Calculated properties

r2SCAN+U predicts that MoB2O6 [#5] has a shear modulus μ of 41 GPa and an E-modulus of 100 GPa.